Computed values

Task: estimate the RPBE//rev-vdW-DF2 result for the reaction Mo(PhEt)2(g) + 8 HCOOH(g) → Mo(s) + PhEt(g) + 16 CO(g) + 13 H2(g) (PhEt: ethylbenzene) (remark: this method missed its lab check, putting depositions too far uphill).
Answer: electronic reaction energy 16.09 eV, reaction free energy with each gas at 1 bar (200 °C) -1.47 eV, reaction free energy with each gas at 1 bar (300 °C) -4.42 eV and reaction free energy with each gas at 1 bar (400 °C) -7.38 eV

Q: What does optB88-vdW//rev-vdW-DF2 give for the reaction Ni(EtCp)2(g) + 2 CH3OH(g) → Ni(s) + 2 HCHO(g) + 7 C2H2(g) + 4 H2(g) (remark: this method missed its lab check, putting depositions too far uphill)?
A: The electronic reaction energy is 18.18 eV, the reaction free energy with each gas at 1 bar (200 °C) is 9.46 eV, the reaction free energy with each gas at 1 bar (300 °C) is 7.98 eV and the reaction free energy with each gas at 1 bar (400 °C) is 6.49 eV.

Task: estimate the RPBE//rev-vdW-DF2 result for the reaction 1/2 [Cu(iPr-amd)]2(g) + 1/2 Al(CH3)3(g) → Cu(s) + 1/2 Al(iPr-amd)(CH3)2(g) + 1/2 HiPr-amd(g) + 1/4 C2H4(g) (HiPr-amd: N,N'-diisopropylacetamidine, iPr-amd: N,N'-diisopropylacetamidinate) (remark: this method missed its lab check, putting depositions too far uphill).
Answer: electronic reaction energy -1.12 eV, reaction free energy with each gas at 1 bar (200 °C) -1.31 eV, reaction free energy with each gas at 1 bar (300 °C) -1.36 eV and reaction free energy with each gas at 1 bar (400 °C) -1.40 eV

Q: What does r2SCAN+rVV10//rev-vdW-DF2 give for the reaction 5 MoO2Br2(g) + 8 SiHCl3(g) + 18 H2(g) → Mo5Si3(s) + 5 SiBr2(g) + 24 HCl(g) + 10 H2O(g) (remark: this method missed its lab check, putting depositions too far uphill)?
A: The electronic reaction energy is 19.06 eV, the reaction free energy with each gas at 1 bar (200 °C) is 14.03 eV, the reaction free energy with each gas at 1 bar (300 °C) is 12.67 eV and the reaction free energy with each gas at 1 bar (400 °C) is 11.36 eV.